crystal, symmetry, system, functional, result
TaOBr3, C2/m, 300 K, r2SCAN+rVV10, 50% quantile of the κ_L-weighted phonon frequency distribution 104 cm⁻¹; 90% quantile of the κ_L-weighted phonon frequency distribution 608 cm⁻¹
CaHfO3, R-3c, -, HSE06 hybrid DFT, high-frequency relative permittivity 3.84; optical refractive index 1.96; optical birefringence 0.035; reflectivity below the band gap 0.105; electronic polarizability α_e 7.51 Å³ per formula unit